Simulation summary

Within RPBE//rev-vdW-DF2, the reaction cyclo[CH₂CH₂CH₂CHCH]* → cyclo[CH₂CH₂CHCHCH]* + H* on Si-terminated TaSi₂(101̄2) (remark: not checked against measurements) is found to have a reaction energy with each species adsorbed separately of 0.18 eV. Within rev-vdW-DF2, Mo(NH)F* → MoNF* + H* on the Mo/N-terminated β-Mo₂N(001) surface (remark: this method puts whole depositions too far uphill) is found to have a reaction energy with each species adsorbed separately of 0.14 eV. Within rev-vdW-DF2//r2SCAN+rVV10, the reaction SiMe3(NMe2) → SiMe3* + NMe2* (SiMe3(NMe2) = (dimethylamino)trimethylsilane) on clean ruthenium (0001) surface (slab cell with a surface area of 1.01 nm²) (remark: not checked against measurements) is found to have a ΔE_rxn (separated reactants → adsorbed products, surface annealed) of -1.72 eV. Within optB88-vdW//r2SCAN+rVV10, the reaction Hthd → thd* + H* (by O-H scission, opening one of the surface's Si-O bonds; Hthd = 2,2,6,6-tetramethyl-3,5-heptanedione (enol)) on amorphous SiO2 with 4.1 OH per nm² (1.45 nm² cell) (remark: not checked against measurements; one patch of a glass that a learned potential made; the slab has a lower form) is found to have a ΔE_rxn (separated reactants → adsorbed products, surface annealed) of -0.78 eV. The reaction O-[C4H12NSi]* + Mo(NtBu)2(NMe2)2 → O-Mo(NtBu)2(NMe2)* + [C4H12NSi]NMe2 (Mo(NtBu)2(NMe2)2 = bis(tert-butylimido)bis(dimethylamido)molybdenum) at a full inhibitor layer of bis(dimethylamino)dimethylsilane (bound by SiMe2(NMe2)2 + H* → SiC4H12N* + C2H7N; 1.8 per nm²), less one molecule per cell, on amorphous Al₂O₃ surface with an OH density of 7.2 nm⁻² (slab cell with a surface area of 1.11 nm²) was studied in HSE06-D3(BJ)//r2SCAN+rVV10 (remark: not checked against measurements; one patch of a glass that a learned potential made; other bonds change too; the slab has a lower form), where its energy of the adsorbed products relative to the separated reactants equals 0.06 eV and its E(separated products) − E(separated reactants) equals 0.17 eV. the CH₂CCHC(CH₂)O* → CH₂CCHCCH₂* + O* step on the Si-terminated PtSi(011) slab (axes b < a < c) was studied in RPBE//rev-vdW-DF2 (remark: not checked against measurements; the surface itself rearranges), where its reaction energy with each species adsorbed separately equals 0.57 eV. Within optB88-vdW//rev-vdW-DF2, CH₃C(CH)NH* → CH₃C(CH)N* + H* on Al/Ni-terminated NiAl(110) (remark: not checked against measurements) is found to have a reaction energy with each species adsorbed separately of 0.24 eV. Within r2SCAN+rVV10//rev-vdW-DF2, the reaction CoCp(CO)2* → CoCp(CO)* + CO* on Al/Co-terminated CoAl(110) (remark: this method puts whole depositions too far uphill; the program warned about an electronic state; the slab's lower magnetic state isn't used) is found to have a reaction energy with each species adsorbed separately of -0.96 eV.